V3O4 [I4/mmm] (cell parameters taken from Ti3O4) was studied in rVV10 (remark: doubtful), where its N(E) within ~0.2 eV of EF equals 0.936 states/eV per atom, its spin polarization near the Fermi level equals 24.08 % and its highest spin moment of any atom equals 1.579 μB.
Within HSE03+SOC, Au2AgGa [I4/mmm] (on the lattice of Pt2AgGa) is found to have a N(E) within ~0.2 eV of EF of 0.249 states/eV per atom.